Computed values

## Sc<sub>3</sub>CO<sub>2</sub> (space group C2/m), (021) slab
DFT-r2SCAN results
surface energy per unit area: 1.7 J m⁻²